Simulation summary

| Formula | Space group | Theory | Computed TB-mBJ direct–fundamental bandgap difference ΔE$_{g}$ [eV] |
|---|---|---|---|
| Cd$_{2}$NbSbO$_{7}$ | #46 | mBJ | 0.10 |
| Cu$_{2}$GaAlTe$_{4}$ | #82 | mBJ | 0.18 |